DFT results

Within r²SCAN, tetragonal Pd5Zr4Sc (space group P4/mmm) is found to have a mean Sc Bader volume of 10.7 Å3, a mean Zr Bader volume of 14.7 Å3 and a mean Pd Bader volume of 22.9 Å3.
Within r²SCAN, hexagonal ZnVMg14 (space group P-6m2) is found to have a mean Mg Bader volume of 15.2 Å3, a mean V Bader volume of 63.6 Å3 and a mean Zn Bader volume of 41.6 Å3.